Calculated properties

When a neutral Ga vacancy in NbRhCoGa (space group I-4m2) (32-atom cell, from the pure elements) is calculated with DFT-PBEsol, the defect formation energy is 2.31 eV. When a neutral carbon interstitial (C_i) in TaPd6Te (space group P4/mmm) (pure-element reservoirs, 32-atom supercell) is calculated with MACE-MPA-0 (machine-learned potential), the defect formation energy is 2.31 eV. We ran MACE-MPA-0 (machine-learned potential) on a neutral hydrogen interstitial (H_i) in TaRh2Ni (space group P4/mmm) (pure-element reservoirs, 32-atom supercell) and found that its defect formation energy is 0.02 eV. We ran DFT-HSE06 on neutral palladium on the platinum site (PdPt) (site 1 of 2) in Ba6Pt2PdAu (space group R3) (pure-element reservoirs, 30-atom supercell) (remark: doubtful: it includes the strain energy of another functional's geometry) and found that its defect formation energy is 0.49 eV. When the neutral scandium self-interstitial (Sc_i) in Sc5Pd2As (space group Fmmm) (pure-element reservoirs, 32-atom supercell) is calculated with vdW-DF-cx (remark: doubtful: it includes the strain energy of another functional's geometry), the defect formation energy is 2.66 eV. When the neutral silicon self-interstitial (Si_i) in ordered Zr0.5Ti0.5CuSi2 (space group P4mm) (pure-element reservoirs, 32-atom supercell) is calculated with BLYP (remark: doubtful: it includes the strain energy of another functional's geometry), the defect formation energy is 2.28 eV. When a neutral antimony monovacancy (VSb) (site 1 of 2) in ordered GaAs0.25Sb0.75 (space group P-4m2) (pure-element reservoirs, 32-atom supercell) is calculated with DFT-HSE06 (remark: doubtful: it includes the strain energy of another functional's geometry), the defect formation energy is 3.33 eV. We ran DFT (LDA) on neutral zinc on the magnesium site (ZnMg) in MgZn2S3 (space group I-4m2) (pure-element reservoirs, 30-atom supercell) (remark: doubtful: it includes the strain energy of another functional's geometry) and found that its defect formation energy is 1.43 eV.